Crystal; Case; Theory; Remark; Result
thermal ALD of ScSi on Sc/Si-terminated ScSi(010) (axes c < a < b) from Sc(acac)3, then SiHCl3, then H2; doses: 10 Pa for 2 s then 100 Pa for 10 s then 100 Pa for 10 s, with 5 s purges, acac: acetylacetonate; a mean-field microkinetic model on optB88-vdW//rev-vdW-DF2 (worse than guessing on published processes); "this model missed its lab check; the model has no silicide that is richer in Si; the precursor already loosens a ligand as it lands; the model has no sink for the precursor's carbon, so any that stays limits growth; some by-products' volatility is assumed; saturation is unsure, as dense layers rebuild the surface; no growth of ScSi, with solid C favoured; that may be false, as this functional puts deposition too far uphill"; "net per-cycle Sc growth at 200 °C 0.00 atoms/nm²; net per-cycle Sc growth at 300 °C 0.00 atoms/nm²"
adsorbate-free GaAs(110); band of the torsion of CH3 bonded to N (one mode per cell) at the reacting site after the step SiMe3(NMe2) → SiMe3* + NMe2*, cell covering 1.4 square nanometres; PBEsol; "not checked against measurements; the product may have lower forms"; infrared band strength per cell for out-of-plane polarisation 0.5 km/mol
aluminum interstitial in amorphous Hf2Si2O5N2; q = +3 e, Fermi level in mid-gap, arithmetic mean over the global-minimum sites of the cells; DD-PBE0 on r2SCAN geometries; "not checked against measurements; a learned potential made the glass"; solution energy relative to an isolated Al atom -5.78 eV
amorphous In-Zn mixed oxide with a molar In-to-Zn ratio of 1:3; Zn atom (bonded to 4 O at 1.90 to 2.03 Å) (the highest in coupling of 4 such), quenched structure 5, no defects; HSE06 on r2SCAN geometries; "such values missed their lab check; a learned potential made the glass"; ⁶⁷Zn NMR quadrupolar coupling parameter C_Q 34.0 MHz